Simulation summary

Compound; Space group; System; Functional; Remark; Result
orthorhombic SnGe3; Cmcm, no. 63; -; rSCAN; -; density of states within about 0.4 eV of the Fermi level 0.041 states/eV per atom
Ir2InGa; P4/mmm; Tl substituting for Ga, 1 in 8; HSE06; -; density of states within about 0.4 eV of the Fermi level 0.247 states/eV per atom
Ta2MoVS8; Pmm2; Cl substituting for S (next to 2 Ta and 1 V), 12.5% Cl; v2-sregTM; -; "density of states within about 0.4 eV of the Fermi level 0.424 states/eV per atom; spin polarisation near the Fermi level -7.01 %; net spin moment of the cell 0.744 μB; largest spin moment on one atom 0.660 μB"
Nb4GaTe6Se2; Imm2; -; optB88-vdW; -; density of states within about 0.4 eV of the Fermi level 0.481 states/eV per atom
tetragonal TaSiC2; P-4m2, no. 115; Nb-on-Ta substitution (Nb(Ta)), substituted fraction x = 1/8; optB88-vdW; -; density of states within about 0.4 eV of the Fermi level 0.284 states/eV per atom
WVS2Te2; P-6m2; Sb substituting for V, 1 in 4; PBEsol; -; "density of states within about 0.4 eV of the Fermi level 0.514 states/eV per atom; spin polarisation near the Fermi level 2.74 %; net spin moment of the cell 2.811 μB; largest spin moment on one atom 0.991 μB"
rhombohedral MnIn2SnO6; R-3, no. 148; neutral Cu in an interstitial position (Cu(i)), supercell size: 30 atoms; HSE06; not the ground state; "density of states within about 0.4 eV of the Fermi level 0.042 states/eV per atom; spin polarisation near the Fermi level -4.41 %; net spin moment of the cell 15.02 μB; largest spin moment on one atom 4.461 μB"
tetragonal HfNbO4; P-42_1m, no. 113; neutral O vacancy (V(O)) (next to 2 Hf and 1 Nb), supercell size: 24 atoms; HSE06; doubtful: the run may have ended in a false, metastable or unconverged electronic or spin state; density of states within about 0.4 eV of the Fermi level 0.268 states/eV per atom
Ta2Pt9Ag; P4/mmm; neutral Pt vacancy (site 4 of 4), 24-atom cell; PBEsol; -; density of states within about 0.4 eV of the Fermi level 0.421 states/eV per atom
TaMnB4; P6/mmm; neutral B vacancy, 48-atom cell; HSEsol; -; "density of states within about 0.4 eV of the Fermi level 0.188 states/eV per atom; spin polarisation near the Fermi level 10.12 %; largest spin moment on one atom 3.547 μB"
orthorhombic RuNiAl12; Amm2, no. 38; neutral Al vacancy (V(Al)) (next to 10 Al and 1 Ni), supercell size: 42 atoms; r2SCAN+SOC; -; density of states within about 0.4 eV of the Fermi level 0.343 states/eV per atom
cubic Mn4C; Pm-3m, no. 221; -; PBEsol; doubtful; "density of states within about 0.4 eV of the Fermi level 0.870 states/eV per atom; spin polarisation near the Fermi level 44.46 %; largest spin moment on one atom 3.140 μB"
orthorhombic Ta13Cr3; Amm2, no. 38; -; MVS; -; density of states within about 0.4 eV of the Fermi level 1.108 states/eV per atom
rhombohedral Sc4Ru2NiGa; R-3m, no. 166; neutral Sc antisite on the Ni site (Sc(Ni)), supercell size: 32 atoms; HSE03; -; density of states within about 0.4 eV of the Fermi level 0.448 states/eV per atom
PdAuAgIn; I-4m2; Cd substituting for Pd, 20% Cd; WC; -; density of states within about 0.4 eV of the Fermi level 0.327 states/eV per atom
Ca2Zn3Ga4Sn; C222; -; BEEF-vdW; -; density of states within about 0.4 eV of the Fermi level 0.261 states/eV per atom
tetragonal Zr2NiAl8; P4/mmm, no. 123; neutral Zr vacancy (V(Zr)), supercell size: 33 atoms; AM05; -; density of states within about 0.4 eV of the Fermi level 0.356 states/eV per atom
Ag15InSn4; P4/mmm; neutral Sn-on-Ag antisite (site 4 of 6), 40-atom cell; PBEsol; doubtful; density of states within about 0.4 eV of the Fermi level 0.335 states/eV per atom
cubic V12GaCoRh2; Fm-3, no. 202; -; MS-PBEl; -; density of states within about 0.4 eV of the Fermi level 1.019 states/eV per atom
W2CoPt4Cu; P4/mmm; -; PBEsol; -; "density of states within about 0.4 eV of the Fermi level 1.186 states/eV per atom; largest spin moment on one atom 1.356 μB"
monoclinic YSc2CBi; P2/m, no. 10; Sb-on-Bi substitution (Sb(Bi)), substituted fraction x = 1/6; r2SCAN; -; density of states within about 0.4 eV of the Fermi level 0.715 states/eV per atom
orthorhombic Co2NiAgAl4; Cmmm, no. 65; neutral Al antisite on the Ni site (Al(Ni)), supercell size: 32 atoms; LDA; -; density of states within about 0.4 eV of the Fermi level 0.486 states/eV per atom
hexagonal Hf4ZnGaN2; P-6m2, no. 187; -; optB88-vdW; -; density of states within about 0.4 eV of the Fermi level 0.320 states/eV per atom
Y9Sn3PTe5; C2; close pair; r2SCAN; -; density of states within about 0.4 eV of the Fermi level 0.260 states/eV per atom